PET-OMat-S (machine-learned potential) predicts that a Pb_{In} center in Mg2AuIn (space group P4/mmm) (sublattice concentration 1/8) has a substitution energy E_sub of 0.13 eV.
AM05 predicts that C substituting for P in Cs2PtP2 (space group C2/c) (1 in 12) (remark: doubtful: it includes the strain energy of another functional's geometry) has a substitution energy E_sub of 3.39 eV.
BLYP gives a Te_{S} center in Ag3SbS2Se2 (space group C2) (sublattice concentration 1/8) (remark: doubtful: it includes the strain energy of another functional's geometry) a substitution energy E_sub of 0.36 eV.
HSE06 hybrid DFT gives a Mn_{Sb} center (site 3 of 3) in hexagonal Sb2Te (sublattice concentration 1/24) (remark: doubtful: it includes the strain energy of another functional's geometry) a substitution energy E_sub of 0.71 eV.
r²SCAN+D3(BJ) predicts that a Se_{O} center (site 5 of 5) in monoclinic yttrium(III) oxide (sublattice concentration 1/18) (remark: doubtful: it includes the strain energy of another functional's geometry) has a substitution energy E_sub of 4.55 eV.
SevenNet-0+D3(BJ) (machine-learned potential) gives a Br_{S} center in 2H-tin(IV) sulfide (space group P-3m1) (sublattice concentration 1/18) a substitution energy E_sub of -0.65 eV.
DFT-LDA gives a Bi_{Mn} center in rock-salt manganese mononitride (sublattice concentration 1/16) (remark: not the ground state; doubtful: it includes the strain energy of another functional's geometry) a substitution energy E_sub of 5.82 eV.
vdW-DF gives a Hg_{Cd} center in Ca2CdBi2 (space group Cmc21) (sublattice concentration 1/6) (remark: doubtful: it includes the strain energy of another functional's geometry) a substitution energy E_sub of -0.17 eV.